DFT results

The (100) surface of BaPd2GaSb in P4/nmm (9.3 Å film) was studied in DFT-PBEsol, where its work function equals 3.59 eV. CaYPd5Ge2 in P4/mmm was studied in OFR2, where its density of states within about 0.4 eV of the Fermi level equals 0.483 states/eV per atom. a TaW4Mo4(100) slab in I4/mmm (d_slab = 4.7 Å) was studied in DFT-r2SCAN, where its surface energy equals 4.06 J/m2. a RbNaTlBi(11-20) slab in R3m (d_slab = 7.9 Å) was studied in DFT (LDA) (remark: doubtful: it includes the strain energy of another functional's geometry), where its surface energy equals 0.33 J/m2. Within r2SCAN+SOC, a Ta3Mo4(0001) slab in R-3m (d_slab = 13.0 Å) (remark: doubtful: it includes the strain energy of another functional's geometry) is found to have a surface energy of 3.66 J/m2. Within r2SCAN+D3(BJ), a two-dimensional (2D) nanosheet of TiSnS3Se in Pm (number of layers: 2) is found to have a cleavage energy of 0.35 J/m2. Within optB88-vdW, a neutral Ta vacancy in TaPt2S3Se3 in P3m1 (36-atom cell) is found to have a density of states within about 0.4 eV of the Fermi level of 0.271 states/eV per atom. Within HSE06+D3, Ag2TeI6 in R-3 is found to have a mean electron effective mass of 1.40 m_e. Within DFT (LDA), a neutral H interstitial in MgZrGe2O7 in C2 (calculated in a cell of 33 atoms) is found to have a calculated gap between filled and empty levels of 1.063 eV. Within DFT-PBEsol, a neutral As-site vacancy (site 4 of 5) in In5GaNAs5 in P1 (calculated in a cell of 24 atoms) (remark: doubtful) is found to have a net spin moment of the cell of 0.111 μB and a largest spin moment on one atom of 0.007 μB. Within DFT-PBEsol, Al substituting for In in U2Ni2In in P4/mbm (1 in 6) is found to have a density of states within about 0.4 eV of the Fermi level of 2.399 states/eV per atom, a net spin moment of the cell of 13.27 μB and a largest spin moment on one atom of 1.015 μB. A neutral In vacancy (site 2 of 2) in In2GaAlAs4 in P3m1 (32-atom cell, from the pure elements) was studied in DFT (LDA) (remark: doubtful: it includes the strain energy of another functional's geometry), where its formation energy equals 3.05 eV. Substitutional Fe on the Si site in SrTiSi2O7 in Cmcm (1 out of 8) was studied in DFT-r2SCAN, where its substitution energy equals 6.29 eV. Within DFT-PBEsol, Pd substituting for Cu in Au3Cu in Pm-3m (6.25% Pd) is found to have a density of states within about 0.4 eV of the Fermi level of 0.264 states/eV per atom. Within DFT (LDA), Hf3Co in Cmcm is found to have a density of states within about 0.4 eV of the Fermi level of 1.191 states/eV per atom. V substituting for Se in Li4SeO5 in C2/c (1 in 4) was studied in DFT-HSE06, where its calculated widest gap near the Fermi level equals 2.640 eV, its calculated gap between filled and empty levels equals 1.727 eV, its net spin moment of the cell equals 1 μB and its largest spin moment on one atom equals 0.566 μB. Ti2Al in P63/mmc was studied in DFT-PBEsol, where its density of states within about 0.2 eV of the Fermi level equals 1.134 states/eV per atom. Li3PSSe3 in Cm was studied in DFT-PBEsol, where its mean electron effective mass equals 1.19 m_e. Within DFT-r2SCAN, NaBeSb in P63/mmc is found to have a formation energy of -0.30 eV/atom. Within DFT-PBEsol, Ti5Te4 in I4/m is found to have a density of states within about 0.4 eV of the Fermi level of 0.820 states/eV per atom. Within DFT-HSE06, a neutral Ti-on-Cu antisite (site 2 of 2) in Ti5Cu3 in P4/mmm (32-atom cell) is found to have a density of states within about 0.4 eV of the Fermi level of 0.582 states/eV per atom. Within DFT-HSE06, the (0001) surface of Pd3AuSn2Sb6 in R-3 (7.5 Å film) is found to have a calculated band gap of 0.00 eV. Substitutional Bi on the Si site (site 1 of 3) in SnSi7Ge8 in P3m1 (doped with 14.3% bismuth) was studied in DFT-r2SCAN, where its lattice constant a equals 8.083 Å, its lattice constant c equals 6.603 Å, its mean distance from the doped site to its 4 nearest neighbours equals 2.747 Å and its change in volume per atom equals 5.668 %. Ru substituting for Co in TaMnCoGa in F-43m (1 in 8) was studied in PET-OMat-S (machine-learned potential), where its substitution energy equals -0.19 eV. Within DFT-r2SCAN, a MgIn2Se4(101) slab in I-42m (d_slab = 5.2 Å) is found to have an ionization energy of 6.53 eV. Within vdW-DF3-opt1, a TiO2-II(110) slab (d_slab = 10.5 Å) (remark: doubtful: it includes the strain energy of another functional's geometry) is found to have a surface energy of 1.27 J/m2. In experiments on TiO2 (rutile, P42/mnm), the mean surface energy is 2.2 J/m² (calorimetry). Within rMS-RPBEl, substitutional Ni on the Pt site (site 1 of 2) in Co5Pt2Pd in R3m (doped with 25% nickel) is found to have a density of states within about 0.4 eV of the Fermi level of 0.971 states/eV per atom, a spin polarisation near the Fermi level of -66.77 %, a net spin moment of the cell of 20.67 μB and a largest spin moment on one atom of 1.985 μB. A neutral Zn vacancy (next to 6 Pt, 2 Rh and 4 Zn) in RhPt5Zn6 in P2/m (24-atom cell) was studied in DFT-r2SCAN, where its density of states within about 0.4 eV of the Fermi level equals 0.321 states/eV per atom. Within r2SCAN+rVV10, Fe2CoPt in I-4m2 is found to have a density of states within about 0.4 eV of the Fermi level of 0.741 states/eV per atom, a spin polarisation near the Fermi level of -64.73 % and a largest spin moment on one atom of 3.120 μB. VCo3Ni2 in C2/m was studied in MS1 (remark: doubtful), where its density of states within about 0.4 eV of the Fermi level equals 0.706 states/eV per atom, its spin polarisation near the Fermi level equals -35.67 % and its largest spin moment on one atom equals 1.769 μB. Within PET-OMat-S+D3(BJ) (machine-learned potential), substitutional Cl on the Se site (site 1 of 3) in Ga8Se3S5 in P1 (1 out of 6) is found to have a substitution energy of -0.19 eV. A two-dimensional (2D) nanosheet of NbWS3Se in Pm (1-layer) was studied in HSE06+D3(BJ) (remark: doubtful: it includes the strain energy of another functional's geometry), where its formation energy equals -0.88 eV/atom.